DFT results

H-containing amorphous SiBCN (8 at.% H, simulated as Si28B24N54C8H10), reaction B-N + H2O → B-OH + H-N of one molecule with one B-N bond, at one 1.51 Å bond picked as typical, with the attacked B bonded to 2 N and 1 C, and the leaving N to 1 B and 2 Si at angles of 124° and 140° to the bond, in the product by r²SCAN+rVV10 (remark: the glass is a bond-switching model) → Bader effective charge of the B being attacked 2.23 e, partial charge (Bader) on the leaving N -1.98 e, Bader charge of the molecule-derived O -1.45 e, Bader charge q(H) of the transferred atom 0.45 e
borophosphosilicate glass (Si28B6P4O75, B:P:Si = 3:2:14), reaction B-O + NH3 → B-NH2 + H-O of one molecule with one B-O bond, at one 1.35 Å bond picked as typical, with the attacked B bonded to 3 O, and the leaving O to 1 B and 1 Si at an angle of 149° to the bond, before the molecule comes by r²SCAN+rVV10 (remark: the glass is a bond-switching model) → Bader effective charge of the B being attacked 2.44 e, partial charge (Bader) on the leaving O -1.63 e